IrCu2Al3 in Cmmm, neutral Al vacancy (8-fold site), 24-atom cell
functional: PBEsol
DOS near EF (about ±0.4 eV): 0.246 states/eV per atom

zirconium mononitride (ZrN) in P6_3/mmc, No. 194, (10-10) face, 5.5 Å thick film
functional: LDA
DOS near EF (about ±0.2 eV): 0.221 states/eV per atom